Within r2SCAN, CrB-type HfAl(001) with a flat, clean surface (primitive surface cell) is found to have a Δd_12 of -2.0 %. CsCl-type RuAl(100), Al termination, smooth bare surface (surface unit cell of area 142 Å²) was studied in r2SCAN, where its Δd_12 equals -17.8 %. Within r2SCAN, bare, flat fcc Cu(110) surface (surface unit cell of area 108 Å²) is found to have a Δd_12 of -10.3 %. Within r2SCAN, Ni/Si-terminated L12 Ni3Si(100) with a flat, clean surface (primitive in-plane cell) is found to have a Δd_12 of -2.7 %. Within r2SCAN, MnP-type NiSi(001), Si termination, smooth bare surface (termination whose next layer down is (Si) at a depth of 0.93 Å, minimal surface unit cell) is found to have a Δd_12 of -10.3 %. IrAl(110), CsCl structure type, smooth bare surface (primitive in-plane cell) was studied in r2SCAN, where its Δd_12 equals 1.2 %. Within r2SCAN, C54 TiSi2(001) with a flat, clean surface (157 Å² surface cell, with a the shortest axis and c the longest) (remark: the bare face reconstructs in this cell) is found to have a Δd_12 of 0.6 %. Within r2SCAN, B20 RhSi(110)-Si surface, clean and flat (cut with its top layer 0.61 Å above the next (Rh/Si) layer, primitive surface cell) is found to have a Δd_12 of -9.4 %. Within r2SCAN, Ni-terminated δ-Ni2Si(100) with a flat, clean surface (cut with its top layer 0.63 Å above the next (Ni) layer, termination variant 1, primitive surface cell) is found to have a Δd_12 of 3.2 %. Si-terminated fluorite CoSi2(210) with a flat, clean surface (primitive surface cell) was studied in r2SCAN, where its Δd_12 equals -21.7 %. MnP-type PtSi(001), Si termination, smooth bare surface (termination whose next layer down is (Si) at a depth of 0.98 Å, minimal surface unit cell) was studied in r2SCAN, where its Δd_12 equals -22.1 %. Within r2SCAN, Mo-terminated A15 Mo3Al(111) with a flat, clean surface (primitive in-plane cell) is found to have a Δd_12 of -32.5 %.